formula & case & method & remark & avg. in-plane σ2D (tension > 0) [N/m] \\
\hline
Ge1 S1 Se1 & 2D sheet, strained -3% along both in-plane axes & LDA & - & -3.166 \\
HfSiTe & sheet, +2% biaxial strain in its plane & PBEsol & - & 3.895 \\
PtTe2 & sheet, +2% biaxial strain in its plane & PBEsol & - & 1.663 \\
In1 S1 & 2D sheet, strained +2.4% along both in-plane axes & optB88-vdW & - & 1.627 \\
CuSnO2 & sheet, +2.4% biaxial strain in its plane & RPBE & doubtful & 2.038 \\